Simulation summary

MACE-MPA-0 (machine-learned potential) run on monoclinic Nb1 O4 Sn1 [P2/c, no. 13] finished: shear modulus (VRH average) = 39.36 GPa, E_Hill = 106.8 GPa, Voigt-Reuss-Hill Poisson ratio ν_VRH = 0.357, polycrystalline longitudinal elastic wave velocity vl = 5.539 km s⁻¹, polycrystalline transverse sound velocity = 2.614 km s⁻¹, θD^el = 370.2 K
PET-OMAD-S (machine-learned potential) run on orthorhombic As1 Nb2 P1 [Imm2, no. 44] finished: shear modulus (VRH average) = 85.04 GPa, E_Hill = 218.0 GPa
PET-OMat-S (machine-learned potential) run on orthorhombic C1 Ge9 [Imm2, no. 44] finished: shear modulus (VRH average) = 48.40 GPa, E_Hill = 116.4 GPa
PET-OMAD-S (machine-learned potential) run on orthorhombic As2 Cd1 Si1 [Aem2, no. 39] finished: shear modulus (VRH average) = 27.45 GPa, E_Hill = 71.81 GPa, Voigt-Reuss-Hill Poisson ratio ν_VRH = 0.308, polycrystalline longitudinal elastic wave velocity vl = 4.434 km s⁻¹, polycrystalline transverse sound velocity = 2.335 km s⁻¹, θD^el = 269.7 K